Simulation summary

Compound & Space group & System & Theory & Energy relative to the unstrained cell [meV/atom] & Mean in-plane stress, positive in tension [GPa] \\
\hline
In4AlP3As2 & R3m, #160 & -1.6% biaxial strain in the (0001) plane & MACE-MPA-0 (machine-learned potential) & 5.699 & -2.193 \\
Ca2CrO4 & I4/mmm & -1.5% biaxial strain in the (001) plane & MACE-MPA-0 (machine-learned potential) & 4.131 & -3.809 \\